## AsP₃ [R3], neutral P vacancy defect (Vac(P)), simulation box of 36 atoms
r2SCAN results
M_tot per cell: 1 Bohr magnetons
largest on-site spin moment: 0.304 Bohr magnetons